Simulation summary

According to r2SCAN+rVV10, Pb4Cd2O4Br3Cl (P1) has a theoretical density of 7.335 g cm⁻³, a mean distance to the closest neighbouring atom of 2.389 Å, a lattice constant a of 6.471 Å, a b lattice parameter of 7.124 Å, a c of 7.721 Å and a mean nearest-neighbour (NN) distance of chlorine for a coordination number of 2 of 2.728 Å.

According to DFT-r2SCAN, W3Co2Rh (P-1) has a theoretical density of 15.87 g cm⁻³, a mean distance to the closest neighbouring atom of 2.586 Å, a lattice constant a of 5.103 Å, a b lattice parameter of 5.379 Å, a c of 6.853 Å and a mean nearest-neighbour (NN) distance of cobalt for a coordination number of 12 of 2.659 Å.

At the DFT-r2SCAN level, ordered In3Se0.25S0.75 (R-3m) shows a theoretical density of 6.280 g cm⁻³, a mean distance to the closest neighbouring atom of 2.907 Å, a lattice constant a of 7.804 Å, a c of 23.36 Å, a mean nearest-neighbour (NN) distance of selenium for a coordination number of 6 of 2.886 Å and a mean nearest-neighbour (NN) distance of sulfur for a coordination number of 6 of 2.834 Å.

According to DFT-r2SCAN, Pt2Ag7 (P-62m) has a theoretical density of 12.45 g cm⁻³, a mean distance to the closest neighbouring atom of 2.777 Å, a lattice constant a of 7.893 Å, a c of 2.830 Å and a mean nearest-neighbour (NN) distance of platinum for a coordination number of 11 of 2.840 Å.

According to DFT-HSE06, Ca2MgAsBi (Cmc21) has a theoretical density of 4.477 g cm⁻³, a mean distance to the closest neighbouring atom of 2.838 Å, a lattice constant a of 4.452 Å, a b lattice parameter of 16.64 Å, a c of 7.776 Å and a mean nearest-neighbour (NN) distance of bismuth for a coordination number of 8 of 3.213 Å.

At the DFT-r2SCAN level, AgInS2O8 (C2/m) shows a theoretical density of 4.257 g cm⁻³, a mean distance to the closest neighbouring atom of 1.600 Å, a lattice constant a of 8.214 Å, a b lattice parameter of 5.337 Å, a c of 7.383 Å and a β (conventional cell) of 90.11 degrees.

At the r2SCAN+D3(BJ) level, GeS (Cmcm) shows a theoretical density of 3.626 g cm⁻³, a mean distance to the closest neighbouring atom of 2.237 Å and a mean nearest-neighbour (NN) distance of germanium for a coordination number of 4 of 2.356 Å. Experimentally, GeS (amorphous) has a density of 3.31 g/cm³ (red-brown form, specific gravity).

According to DFT-HSE06, Hg2Mg4SSe5 (Cm) has a theoretical density of 4.796 g cm⁻³, a mean distance to the closest neighbouring atom of 2.549 Å, a lattice constant a of 14.05 Å, a b lattice parameter of 4.244 Å, a c of 11.89 Å and a β (conventional cell) of 115.3 degrees.

At the DFT-r2SCAN level, ordered NiSi0.5Ge0.5 (P2_1) shows a theoretical density of 7.572 g cm⁻³, a mean distance to the closest neighbouring atom of 2.355 Å, a mean nearest-neighbour (NN) distance of silicon for a coordination number of 7 of 2.433 Å and a mean nearest-neighbour (NN) distance of germanium for a coordination number of 7 of 2.472 Å.

According to DFT-PBEsol, SrAu2SnSeS3 (P1) has a theoretical density of 6.363 g cm⁻³, a mean distance to the closest neighbouring atom of 2.441 Å, a lattice constant a of 6.272 Å, a b lattice parameter of 6.349 Å, a c of 6.534 Å and a mean nearest-neighbour (NN) distance of selenium for a coordination number of 2 of 2.505 Å.

According to r2SCAN+rVV10, Sr2Pb4O4BrCl3 (P1) has a theoretical density of 6.133 g cm⁻³, a mean distance to the closest neighbouring atom of 2.477 Å, a lattice constant a of 6.946 Å, a b lattice parameter of 7.014 Å, a c of 7.809 Å and a mean nearest-neighbour (NN) distance of chlorine for a coordination number of 2 of 2.874 Å.

According to DFT-PBEsol, HfZr2TiMo2O12 (P1) has a theoretical density of 6.808 g cm⁻³, a mean distance to the closest neighbouring atom of 2.029 Å, a lattice constant a of 5.179 Å, a b lattice parameter of 5.180 Å, a c of 7.801 Å and a mean nearest-neighbour (NN) distance of titanium for a coordination number of 7 of 2.082 Å.

According to DFT-HSE06, BaMg2N2O8 (P-3) has a theoretical density of 3.252 g cm⁻³, a mean distance to the closest neighbouring atom of 1.545 Å, a lattice constant a of 4.971 Å, a c of 8.157 Å and a mean nearest-neighbour (NN) distance of nitrogen for a coordination number of 4 of 1.359 Å.

According to DFT-r2SCAN, La2CoIr3 (R-3m) has a theoretical density of 13.86 g cm⁻³, a mean distance to the closest neighbouring atom of 2.783 Å, a lattice constant a of 5.464 Å, a c of 12.70 Å, a mean nearest-neighbour (NN) distance of iridium for a coordination number of 6 of 2.701 Å and a mean nearest-neighbour (NN) distance of cobalt for a coordination number of 6 of 2.639 Å.

According to DFT-HSE06, BaCaScTaO6 (F-43m) has a theoretical density of 6.183 g cm⁻³, a mean distance to the closest neighbouring atom of 2.168 Å, a lattice constant a of 8.125 Å, a mean nearest-neighbour (NN) distance of barium for a coordination number of 12 of 2.873 Å and a mean nearest-neighbour (NN) distance of calcium for a coordination number of 12 of 2.873 Å.

According to DFT-HSE06, ordered La2Te0.75S2.25 (C2) has a theoretical density of 4.429 g cm⁻³, a mean distance to the closest neighbouring atom of 2.892 Å, a lattice constant a of 12.11 Å, a b lattice parameter of 8.665 Å, a c of 13.86 Å and a β (conventional cell) of 113.2 degrees.